DFT results

We ran DFT-r2SCAN on Ta2V3Ir [P63/mmc] and found that its G is 104 GPa, its elastic modulus (E) is 272 GPa, its Poisson's ratio is 0.31, its ρ_calc is 13 g/cm^3, its hydrostatic bulk modulus is 244 GPa and its universal elastic anisotropy index is 0.04.
We ran DFT-r2SCAN on Sr2MgPt2Al [Ibam] and found that its electronic density of states N(EF) with SO coupling is 0.45 per eV per atom.